Calculated properties

YbYS3 (space group Cmcm) by r²SCAN shifted to the HSE06 gap => refractive index at 589 nm (along a) 1.56, refractive index at 589 nm (along b) 2.50, refractive index at 589 nm (along c) 1.44